According to MACE-MPA-0 (machine-learned potential), the (100) surface of CdHg2SeTe2 (Imm2) (4.5 Å film) has an E_surf of 0.10 J/m².